DFT results

r2SCAN predicts that Sc6Mg5Ga (space group No. 65) has a resistivity–mean free path product along the worst axis of 21.6 ×10⁻¹⁶ Ω m² and a spin polarization of the current of -3 %.

r2SCAN gives V3Rh4Cu (space group No. 51) a maximum spin moment within an atomic sphere of 1.25 μB.